Relaxed structures from a DFT study of CH3CH2I adsorbed on Ru(0001) precovered with 0.6 cymene per nm²

They can include metastable forms and reference structures, such as a clean host or a free molecule. Learned potentials proposed many of the starting structures, and made any amorphous part.

A slab (C12H19IRu100), relaxed in rev-vdW-DF2 with the first 50 atoms held:
132
Lattice="13.5531 0 0 -6.7765 11.7373 0 0 0 25" pbc="T T F"
Ru 0 1.565 6
Ru 2.711 1.565 6
Ru 5.421 1.565 6
Ru 8.132 1.565 6
Ru 10.842 1.565 6
Ru -1.355 3.912 6
Ru 1.355 3.912 6
Ru 4.066 3.912 6
Ru 6.777 3.912 6
Ru 9.487 3.912 6
Ru -2.711 6.26 6
Ru 0 6.26 6
Ru 2.711 6.26 6
Ru 5.421 6.26 6
Ru 8.132 6.26 6
Ru -4.066 8.607 6
Ru -1.355 8.607 6
Ru 1.355 8.607 6
Ru 4.066 8.607 6
Ru 6.776 8.607 6
Ru -5.421 10.955 6
Ru -2.711 10.955 6
Ru 0 10.955 6
Ru 2.711 10.955 6
Ru 5.421 10.955 6
Ru 1.355 0.782 8.138
Ru 4.066 0.782 8.138
Ru 6.777 0.782 8.138
Ru 9.487 0.782 8.138
Ru 12.198 0.782 8.138
Ru 0 3.13 8.138
Ru 2.711 3.13 8.138
Ru 5.421 3.13 8.138
Ru 8.132 3.13 8.138
Ru 10.843 3.13 8.138
Ru -1.355 5.477 8.138
Ru 1.355 5.477 8.138
Ru 4.066 5.477 8.138
Ru 6.777 5.477 8.138
Ru 9.487 5.477 8.138
Ru -2.711 7.825 8.138
Ru 0 7.825 8.138
Ru 2.711 7.825 8.138
Ru 5.421 7.825 8.138
Ru 8.132 7.825 8.138
Ru -4.066 10.172 8.138
Ru -1.355 10.172 8.138
Ru 1.355 10.172 8.138
Ru 4.066 10.172 8.138
Ru 6.777 10.172 8.138
Ru -0.001 1.565 10.247
Ru 2.708 1.569 10.28
Ru 5.424 1.559 10.271
Ru 8.127 1.558 10.273
Ru 10.842 1.568 10.279
Ru -1.356 3.909 10.276
Ru 1.356 3.908 10.275
Ru 4.065 3.913 10.283
Ru 6.776 3.916 10.271
Ru 9.487 3.915 10.282
Ru -2.71 6.261 10.279
Ru -0.001 6.261 10.267
Ru 2.71 6.26 10.279
Ru 5.421 6.259 10.277
Ru 8.132 6.259 10.276
Ru -4.067 8.608 10.268
Ru -1.357 8.61 10.27
Ru 1.357 8.609 10.269
Ru 4.067 8.608 10.269
Ru 6.777 8.601 10.285
Ru -5.42 10.952 10.282
Ru -2.721 10.953 10.267
Ru 0.001 10.958 10.273
Ru 2.717 10.951 10.272
Ru 5.419 10.953 10.283
Ru 4.087 0.791 12.324
Ru 6.778 0.837 12.344
Ru 9.465 0.791 12.327
Ru 5.421 3.121 12.339
Ru 8.136 3.122 12.338
Ru -1.37 5.515 12.331
Ru 1.367 5.517 12.33
Ru 4.059 5.482 12.34
Ru 6.779 5.476 12.341
Ru 9.493 5.481 12.34
Ru -2.723 7.813 12.339
Ru 0.003 7.779 12.318
Ru 2.729 7.811 12.338
Ru 5.408 7.807 12.338
Ru 8.148 7.804 12.338
Ru -4.037 10.144 12.327
Ru 4.039 10.144 12.329
Ru 1.388 0.766 12.366
Ru 12.168 0.765 12.365
Ru 0.002 3.175 12.405
Ru 2.76 3.153 12.355
Ru 10.793 3.155 12.354
Ru 6.78 10.123 12.365
Ru -1.378 10.177 12.377
Ru 1.382 10.172 12.38
H 6.771 9.691 14.206
C -1.227 2.341 14.41
C 1.217 2.374 14.413
C 1.252 0.927 14.529
C 12.328 0.894 14.525
C -0.014 3.118 14.547
C 0.025 0.177 14.607
H 11.384 2.846 14.685
H 2.146 2.903 14.689
I -0.023 10.381 14.691
H 11.427 0.437 14.934
H 2.167 0.494 14.935
H -0.93 5.014 15.045
H 0.855 5.03 15.069
H 0.224 7.691 15.07
H -4.559 10.174 15.136
C 6.819 10.466 15.075
H -2.279 8.086 15.185
C -0.035 4.42 15.304
H 4.658 10.151 15.298
C -0.226 8.386 15.796
C -5.442 10.058 15.787
C 5.584 10.067 15.889
C -1.672 8.117 16.107
H 8.056 8.994 16.061
H 5.674 9.014 16.194
H -0.047 4.231 16.394
H -1.772 7.13 16.591
H 0.425 8.526 16.669
H -5.294 10.652 16.703
H -2.1 8.869 16.786
H 5.492 10.69 16.793

A slab (C12H19IRu100), relaxed in rev-vdW-DF2 with the first 50 atoms held:
132
Lattice="13.5531 0 0 -6.7765 11.7373 0 0 0 25" pbc="T T F"
Ru 0 1.565 6
Ru 2.711 1.565 6
Ru 5.421 1.565 6
Ru 8.132 1.565 6
Ru 10.842 1.565 6
Ru -1.355 3.912 6
Ru 1.355 3.912 6
Ru 4.066 3.912 6
Ru 6.777 3.912 6
Ru 9.487 3.912 6
Ru -2.711 6.26 6
Ru 0 6.26 6
Ru 2.711 6.26 6
Ru 5.421 6.26 6
Ru 8.132 6.26 6
Ru -4.066 8.607 6
Ru -1.355 8.607 6
Ru 1.355 8.607 6
Ru 4.066 8.607 6
Ru 6.776 8.607 6
Ru -5.421 10.955 6
Ru -2.711 10.955 6
Ru 0 10.955 6
Ru 2.711 10.955 6
Ru 5.421 10.955 6
Ru 1.355 0.782 8.138
Ru 4.066 0.782 8.138
Ru 6.777 0.782 8.138
Ru 9.487 0.782 8.138
Ru 12.198 0.782 8.138
Ru 0 3.13 8.138
Ru 2.711 3.13 8.138
Ru 5.421 3.13 8.138
Ru 8.132 3.13 8.138
Ru 10.843 3.13 8.138
Ru -1.355 5.477 8.138
Ru 1.355 5.477 8.138
Ru 4.066 5.477 8.138
Ru 6.777 5.477 8.138
Ru 9.487 5.477 8.138
Ru -2.711 7.825 8.138
Ru 0 7.825 8.138
Ru 2.711 7.825 8.138
Ru 5.421 7.825 8.138
Ru 8.132 7.825 8.138
Ru -4.066 10.172 8.138
Ru -1.355 10.172 8.138
Ru 1.355 10.172 8.138
Ru 4.066 10.172 8.138
Ru 6.777 10.172 8.138
Ru -0.003 1.567 10.248
Ru 2.708 1.571 10.278
Ru 5.42 1.559 10.273
Ru 8.128 1.559 10.269
Ru 10.838 1.563 10.281
Ru -1.353 3.915 10.278
Ru 1.355 3.907 10.276
Ru 4.063 3.916 10.283
Ru 6.775 3.916 10.274
Ru 9.483 3.919 10.282
Ru -2.713 6.261 10.273
Ru -0.004 6.262 10.271
Ru 2.712 6.262 10.278
Ru 5.42 6.26 10.274
Ru 8.13 6.261 10.276
Ru -4.066 8.61 10.273
Ru -1.358 8.61 10.27
Ru 1.359 8.608 10.271
Ru 4.066 8.607 10.272
Ru 6.775 8.606 10.285
Ru -5.425 10.953 10.279
Ru -2.721 10.957 10.265
Ru 0.001 10.956 10.271
Ru 2.715 10.958 10.273
Ru 5.424 10.955 10.281
Ru 4.092 0.792 12.322
Ru 6.781 0.839 12.344
Ru 9.461 0.78 12.325
Ru 5.424 3.123 12.339
Ru 8.111 3.126 12.334
Ru -1.357 5.521 12.329
Ru 1.366 5.513 12.333
Ru 4.056 5.479 12.341
Ru 6.778 5.477 12.34
Ru 9.478 5.501 12.336
Ru -2.72 7.809 12.339
Ru 0.003 7.775 12.32
Ru 2.725 7.811 12.338
Ru 5.417 7.831 12.342
Ru 8.14 7.827 12.343
Ru -4.051 10.136 12.329
Ru 4.054 10.14 12.331
Ru 1.395 0.758 12.406
Ru 12.169 0.763 12.365
Ru 0.004 3.166 12.365
Ru 2.76 3.152 12.356
Ru 10.798 3.153 12.361
Ru 6.78 10.121 12.354
Ru -1.374 10.175 12.371
Ru 1.38 10.175 12.379
H 10.432 3.347 14.204
C 0.093 0.107 14.415
C 1.319 2.22 14.414
C 1.363 0.782 14.549
C 12.385 0.819 14.526
C 0.075 2.961 14.528
C -1.181 2.259 14.606
H 2.236 2.771 14.687
I -0.03 10.405 14.688
H 6.846 10.775 14.689
H 11.546 0.258 14.937
H 0.147 3.969 14.935
H 3.467 0.595 15.025
H -4.203 10.787 15.024
C 11.119 2.985 15.072
H 0.198 7.718 15.118
H -1.614 5.017 15.165
H -2.299 8.125 15.237
C 2.502 0.122 15.281
H 9.776 1.26 15.258
C -2.154 4.3 15.805
C -0.241 8.432 15.831
C 10.151 2.101 15.864
H 10.446 4.773 16.08
H 9.274 2.695 16.162
C -1.689 8.189 16.156
H 2.357 0.206 16.375
H -1.568 4.122 16.722
H -1.795 7.225 16.684
H 0.416 8.586 16.696
H 10.634 1.704 16.771
H -2.108 8.973 16.803

A slab (C12H19IRu100), relaxed in rev-vdW-DF2 with the first 50 atoms held:
132
Lattice="13.5531 0 0 -6.7765 11.7373 0 0 0 25" pbc="T T F"
Ru 0 1.565 6
Ru 2.711 1.565 6
Ru 5.421 1.565 6
Ru 8.132 1.565 6
Ru 10.842 1.565 6
Ru -1.355 3.912 6
Ru 1.355 3.912 6
Ru 4.066 3.912 6
Ru 6.777 3.912 6
Ru 9.487 3.912 6
Ru -2.711 6.26 6
Ru 0 6.26 6
Ru 2.711 6.26 6
Ru 5.421 6.26 6
Ru 8.132 6.26 6
Ru -4.066 8.607 6
Ru -1.355 8.607 6
Ru 1.355 8.607 6
Ru 4.066 8.607 6
Ru 6.776 8.607 6
Ru -5.421 10.955 6
Ru -2.711 10.955 6
Ru 0 10.955 6
Ru 2.711 10.955 6
Ru 5.421 10.955 6
Ru 1.355 0.782 8.138
Ru 4.066 0.782 8.138
Ru 6.777 0.782 8.138
Ru 9.487 0.782 8.138
Ru 12.198 0.782 8.138
Ru 0 3.13 8.138
Ru 2.711 3.13 8.138
Ru 5.421 3.13 8.138
Ru 8.132 3.13 8.138
Ru 10.843 3.13 8.138
Ru -1.355 5.477 8.138
Ru 1.355 5.477 8.138
Ru 4.066 5.477 8.138
Ru 6.777 5.477 8.138
Ru 9.487 5.477 8.138
Ru -2.711 7.825 8.138
Ru 0 7.825 8.138
Ru 2.711 7.825 8.138
Ru 5.421 7.825 8.138
Ru 8.132 7.825 8.138
Ru -4.066 10.172 8.138
Ru -1.355 10.172 8.138
Ru 1.355 10.172 8.138
Ru 4.066 10.172 8.138
Ru 6.777 10.172 8.138
Ru 5.418 6.262 10.249
Ru -0.004 1.565 10.277
Ru 2.702 1.574 10.28
Ru 5.416 1.57 10.283
Ru 8.134 1.567 10.279
Ru 10.846 1.568 10.272
Ru -1.356 3.91 10.271
Ru 1.353 3.916 10.272
Ru 4.068 3.918 10.274
Ru 6.772 3.914 10.276
Ru 9.489 3.913 10.263
Ru -2.713 6.257 10.281
Ru -0.001 6.262 10.277
Ru 2.708 6.26 10.28
Ru 8.128 6.259 10.274
Ru -4.063 8.612 10.282
Ru -1.353 8.597 10.28
Ru 1.349 8.61 10.281
Ru 4.067 8.611 10.279
Ru 6.773 8.601 10.273
Ru -5.419 10.959 10.273
Ru -2.717 10.953 10.271
Ru 0.003 10.954 10.272
Ru 2.712 10.954 10.275
Ru 5.412 10.957 10.266
Ru 1.328 0.79 12.336
Ru 6.824 0.811 12.321
Ru 9.492 0.778 12.344
Ru 12.199 0.776 12.343
Ru 0.002 3.131 12.342
Ru 2.679 3.121 12.332
Ru 5.435 3.102 12.349
Ru 8.167 3.098 12.329
Ru 10.848 3.126 12.337
Ru -1.351 5.478 12.342
Ru 1.318 5.454 12.333
Ru 9.531 5.467 12.33
Ru -2.716 7.795 12.336
Ru -0.009 7.812 12.337
Ru -4.121 10.148 12.342
Ru 1.366 10.19 12.335
Ru 4.064 10.216 12.332
Ru 6.782 10.208 12.33
Ru 4.047 0.802 12.37
Ru 6.822 5.446 12.415
Ru 4.037 5.459 12.373
Ru 8.176 7.844 12.351
Ru 2.666 7.854 12.363
Ru 5.422 7.855 12.36
Ru -1.345 10.153 12.372
H 2.421 8.111 14.265
C 5.572 4.759 14.413
C 6.752 6.897 14.406
C 4.296 5.442 14.538
C 5.49 7.613 14.514
C 6.827 5.462 14.556
C 4.252 6.875 14.617
H 5.573 3.688 14.684
H 7.657 7.469 14.676
I -2.273 11.206 14.677
H 3.469 4.86 14.945
H 5.54 8.619 14.931
H 8.076 3.759 15.041
H 8.935 5.319 15.041
H 1.633 5.853 15.029
H 6.552 1.224 15.08
C 2.997 7.575 15.114
H 0.886 10.703 15.23
C 7.977 4.83 15.293
H 3.814 9.574 15.538
C 1.954 6.643 15.729
C 6.231 0.467 15.812
H 1.054 7.219 15.987
C 3.311 8.745 16.058
C 0.508 11.189 16.146
H 7.826 4.915 16.386
H 2.374 9.139 16.474
H 2.341 6.17 16.647
H 1.371 11.685 16.625
H 5.724 0.924 16.672
H 0.136 10.414 16.834
H 3.946 8.409 16.893

A slab (C12H19IRu100), relaxed in rev-vdW-DF2 with the first 50 atoms held:
132
Lattice="13.5531 0 0 -6.7765 11.7373 0 0 0 25" pbc="T T F"
Ru 0 1.565 6
Ru 2.711 1.565 6
Ru 5.421 1.565 6
Ru 8.132 1.565 6
Ru 10.842 1.565 6
Ru -1.355 3.912 6
Ru 1.355 3.912 6
Ru 4.066 3.912 6
Ru 6.777 3.912 6
Ru 9.487 3.912 6
Ru -2.711 6.26 6
Ru 0 6.26 6
Ru 2.711 6.26 6
Ru 5.421 6.26 6
Ru 8.132 6.26 6
Ru -4.066 8.607 6
Ru -1.355 8.607 6
Ru 1.355 8.607 6
Ru 4.066 8.607 6
Ru 6.776 8.607 6
Ru -5.421 10.955 6
Ru -2.711 10.955 6
Ru 0 10.955 6
Ru 2.711 10.955 6
Ru 5.421 10.955 6
Ru 1.355 0.782 8.138
Ru 4.066 0.782 8.138
Ru 6.777 0.782 8.138
Ru 9.487 0.782 8.138
Ru 12.198 0.782 8.138
Ru 0 3.13 8.138
Ru 2.711 3.13 8.138
Ru 5.421 3.13 8.138
Ru 8.132 3.13 8.138
Ru 10.843 3.13 8.138
Ru -1.355 5.477 8.138
Ru 1.355 5.477 8.138
Ru 4.066 5.477 8.138
Ru 6.777 5.477 8.138
Ru 9.487 5.477 8.138
Ru -2.711 7.825 8.138
Ru 0 7.825 8.138
Ru 2.711 7.825 8.138
Ru 5.421 7.825 8.138
Ru 8.132 7.825 8.138
Ru -4.066 10.172 8.138
Ru -1.355 10.172 8.138
Ru 1.355 10.172 8.138
Ru 4.066 10.172 8.138
Ru 6.777 10.172 8.138
Ru 9.487 3.914 10.248
Ru 0 1.567 10.269
Ru 2.714 1.562 10.271
Ru 5.418 1.565 10.264
Ru 8.137 1.566 10.28
Ru 10.838 1.566 10.271
Ru -1.356 3.913 10.278
Ru 1.355 3.909 10.271
Ru 4.064 3.911 10.28
Ru 6.778 3.917 10.28
Ru -2.711 6.261 10.278
Ru 0.001 6.259 10.283
Ru 2.711 6.258 10.274
Ru 5.423 6.254 10.289
Ru 8.131 6.256 10.274
Ru -4.065 8.608 10.27
Ru -1.359 8.608 10.271
Ru 1.353 8.609 10.273
Ru 4.066 8.608 10.275
Ru 6.78 8.611 10.273
Ru -5.421 10.954 10.271
Ru -2.711 10.959 10.271
Ru -0.004 10.956 10.28
Ru 2.706 10.961 10.287
Ru 5.427 10.958 10.272
Ru 1.353 0.786 12.341
Ru 4.061 0.778 12.338
Ru 6.744 0.756 12.33
Ru 12.236 0.775 12.328
Ru 0.039 3.099 12.328
Ru 2.708 3.131 12.343
Ru 5.381 3.119 12.331
Ru 1.378 5.473 12.337
Ru 4.057 5.453 12.338
Ru 0.007 7.843 12.336
Ru 2.67 7.801 12.327
Ru -2.721 7.873 12.328
Ru 8.145 7.858 12.33
Ru -4.062 10.17 12.342
Ru -1.351 10.166 12.342
Ru 1.327 10.178 12.336
Ru 6.824 10.197 12.339
Ru 9.48 0.749 12.352
Ru 8.093 3.106 12.406
Ru 10.874 3.109 12.367
Ru -1.314 5.498 12.364
Ru 6.743 5.487 12.352
Ru 9.486 5.513 12.37
Ru 5.417 7.807 12.371
Ru 4.052 10.18 12.37
H -0.947 5.712 14.204
C 9.408 2.451 14.416
C 8.177 4.561 14.419
C 10.668 3.165 14.528
C 9.419 5.305 14.532
C 8.135 3.122 14.552
C 10.677 4.605 14.609
H 9.433 1.381 14.689
H 7.258 5.107 14.693
I 4.971 9.151 14.697
H 11.509 2.607 14.937
H 9.347 6.313 14.939
H 6.931 1.388 15.039
H 6.035 2.927 15.049
C -1.624 5.334 15.075
H 2.792 7.546 15.072
H -0.272 3.61 15.242
H -2.451 7.366 15.2
H 1.833 9.895 15.172
C 7.005 2.46 15.294
C -1.91 6.638 15.825
C 3.147 8.295 15.797
C -0.645 4.448 15.851
H 0.232 5.044 16.142
H -0.958 7.11 16.109
C 2.163 9.39 16.098
H 7.161 2.544 16.386
H 1.259 8.962 16.566
H -2.492 6.445 16.74
H 3.601 7.817 16.674
H -1.117 4.048 16.763
H 2.574 10.144 16.786
